Formula  Case  Functional  Remark  Result
vtms adsorbed on Al/Cu-terminated θ-CuAl2(101)  vtms: vinyltrimethylsilane, SiC5H12  RPBE//rev-vdW-DF2  the same calculation in rev-vdW-DF2 missed its lab check  chemisorption or physisorption energy (negative if bound) 0.17 eV; E_form (ref. CH4(g), SiH4(g), H2(g)) 3.85 eV
Ru(EtCp)2 adsorbed on bare hexagonal La2O3(0001)  adsorbed without dissociation, 0.83/nm²  RPBE-D3//r²SCAN+rVV10  not checked against measurements  E_slab+ads − E_slab − E_ads,free -0.96 eV
atomic N adsorbed on chlorinated α-Al2O3(0001), with 5.1 terminal Cl and 5.1 bridging OH per nm²  coverage 0.73 per nm²  r²SCAN+rVV10  not checked against measurements; at best metastable, as a reacted form is lower in r2SCAN+rVV10  E_slab+ads − E_slab − E_ads,free -0.08 eV; adsorption energy with respect to 1/2 N2(g) 4.72 eV
WCl5 on the clean, siloxane-closed (0001) surface of α-quartz SiO2  adsorbed without dissociation, 0.70/nm²  r²SCAN+rVV10  not checked against measurements  E_slab+ads − E_slab − E_ads,free -0.42 eV
CO adsorbed on the clean GaP(110) surface  adsorbed without dissociation, 0.80/nm²  rev-vdW-DF2//r²SCAN+rVV10  the same calculation in r2SCAN+rVV10 missed its lab check  E_slab+ads − E_slab − E_ads,free -0.42 eV
O2/Ge(111):Cl, with each top-layer Ge bonded to a single Cl  adsorbed without dissociation, 0.80/nm²  r²SCAN+rVV10  not checked against measurements  E_slab+ads − E_slab − E_ads,free -0.09 eV
Ru(Me-amd)2(CO)2 adsorbed on Ru(0001) precovered with 15.7 Zn per nm²  1.59 nm² cell, Me-amd: N,N'-dimethylacetamidinate  r²SCAN+rVV10//rev-vdW-DF2  the same calculation in rev-vdW-DF2 missed its lab check on clean surfaces  chemisorption or physisorption energy (negative if bound) -0.77 eV
NO adsorbed on Si(100)-(2×1), with one NH2 and one H on each dimer, and every NH2 on the same side of the row  coverage 0.85 per nm², intact  HSE06-D3//r²SCAN+rVV10  not checked against measurements; at best metastable, as a reacted form is lower in r2SCAN+rVV10  E_slab+ads − E_slab − E_ads,free -0.15 eV